DFT results

Task: estimate the r²SCAN result for aluminum boride (Al₂₃B₅₀) in P1̄, no. 2.
Answer: enthalpy of formation -0.07 eV/atom

Q: What does r²SCAN give for vanadium palladium silicide (V₁₂PdSi₃) in Pmmm, no. 47?
A: The enthalpy of formation is -0.41 eV/atom.

Task: estimate the r²SCAN result for strontium niobium oxide (Sr₁₄Nb₆O₂₉) in P1, no. 1.
Answer: enthalpy of formation -3.11 eV/atom

Q: What does r²SCAN give for Ta₃CS₃ in P2₁/m, no. 11?
A: The enthalpy of formation is -1.03 eV/atom.

Task: estimate the r²SCAN result for Pd5HgP in P4/mmm.
Answer: enthalpy of formation -0.41 eV/atom

Q: What does r²SCAN give for RbRuTeO₆ in P312, no. 149?
A: The enthalpy of formation is -1.28 eV/atom.

Q: What does r²SCAN give for strontium palladium antimonide (Sr₂Pd₅Sb₂) in P4/mmm, no. 123?
A: The enthalpy of formation is -0.68 eV/atom.

Q: What does r²SCAN give for erbium ruthenium oxide (Er₅Ru₂O₁₂) in C2/m, no. 12?
A: The enthalpy of formation is -3.07 eV/atom.

Task: estimate the r²SCAN result for Li2Al2Si3O10·2H2O in Fdd2.
Answer: enthalpy of formation -2.50 eV/atom

Q: What does r²SCAN give for ScZr₂Ga intermetallic in P4/mmm, no. 123?
A: The enthalpy of formation is -0.32 eV/atom.

Q: What does r²SCAN give for barium monosilicide (BaSi) in Cmcm, no. 63?
A: The enthalpy of formation is -0.52 eV/atom.

Task: estimate the r²SCAN result for Ti₂ZnAl₃ intermetallic in Cmmm, no. 65.
Answer: enthalpy of formation -0.43 eV/atom